4H-carborundum, Cl_C-H_i, 4H polytype, charge +2, Cs symmetry, local vibrational mode: the highest of 3, mainly a stretch of Si-H; r²SCAN (remark: the structure may be metastable in r2SCAN); share of the mode's kinetic energy (on the defect's H) 0.98; angle of the motion from the c axis (for the defect's H) 69 degrees
low quartz (silicon(IV) oxide), V_Si-H_i, charge -1, C1 symmetry, local vibrational mode: the highest of 3, mainly a stretch of O-H; r²SCAN (remark: may depend on the cell's size and k-points); share of the mode's kinetic energy (on the defect's H) 0.87; share of the mode's kinetic energy (on an O 1.06 Å from the defect's H) 0.11; angle of the motion from the c axis (for the defect's H) 81 degrees